anatase TiO2 (I41/amd) with Ce on 6.25% of the Ti sites (1.8×10²¹ cm⁻³), periodic array of neutral dopants, at the undoped r2SCAN lattice; DFT-r2SCAN (remark: not checked against measurements); mean linear lattice strain if the cell were freed: 1.118 %; lattice strain along c if the cell were freed: 1.989 %; lattice strain perpendicular to c if the cell were freed: 0.682 %; linear lattice strain per dopant density: 6.11 Å³; calculated change in the band gap from the dopants' lattice strain alone: 0.010 eV
heavily magnesium-doped 3C-SiC (F-43m) with 1.56% silicon-site substitution (7.6×10²⁰ cm⁻³), neutral dopants arranged periodically, cell fixed to the undoped r2SCAN cell; DFT-r2SCAN (remark: not checked against measurements); mean linear lattice strain if the cell were freed: 0.183 %; linear lattice strain per dopant density: 2.42 Å³; calculated change in the band gap from the dopants' lattice strain alone: 0.004 eV
InGaZnO4 (space group R3m) with 6.25% Sb substitution on the Ga sublattice (7.7×10²⁰ cm⁻³), Ga and Zn ordered into distinct layers, ordered neutral dopants, lattice fixed at undoped-host r2SCAN values, 3m site; DFT-r2SCAN (remark: not checked against measurements; another form is close in energy, and other methods may prefer it); mean linear lattice strain if the cell were freed: 0.357 %
heavily Tl-doped Si3Ge (P-4m2) with 6.25% substitution on the Ge sublattice (7.5×10²⁰ cm⁻³), ordered alloy phase, periodic dopants in the neutral charge state, lattice vectors of the r2SCAN-relaxed undoped host; DFT-r2SCAN (remark: not checked against measurements); mean linear lattice strain if the cell were freed: 0.264 %; lattice strain along c if the cell were freed: 0.438 %; lattice strain perpendicular to c if the cell were freed: 0.178 %; linear lattice strain per dopant density: 3.51 Å³; calculated change in the band gap from the dopants' lattice strain alone: 0.005 eV